r2SCAN molecular dynamics predicts that the recoil ejection of SiH from the surface of initially bare Si(111), with adatoms and rest atoms (2×2), then modified (added H: 2.6 per nm²) (kick along the outward normal to the group SiH as a whole, which has 3 Si-Si bonds to the surface and whose Si lies 2.86 Å below the highest atom, 1.54 nm² cell at 0 K, one trajectory after a recoil of 8.937 eV) has a ΔPE at 107.41 fs of 7.91 eV. r2SCAN molecular dynamics predicts that the recoil ejection of HfF4 from the surface of a-HfO2 with 6.7 OH per nm², modified by swapping OH for F at 6.7 per nm² (kick along the outward normal to the group HfF4 as a whole with ligands that it shared with its neighbours, which has 2 Hf-O and 3 F-Hf bonds to the surface and whose Hf lies 1.90 Å below the highest atom, 1.19 nm² cell at 0 K, one trajectory after a recoil of 11.78 eV) (remark: may be off, as the trajectory didn't conserve energy well; a learned potential made the glass) has a ΔPE at 20.04 fs of 2.22 eV, a ΔPE at 41.04 fs of 4.26 eV, a ΔPE at 65.04 fs of 6.39 eV, a ΔPE at 100.96 fs of 7.70 eV, a ΔPE at 150.64 fs of 8.56 eV and a ΔPE at 220.03 fs of 8.87 eV.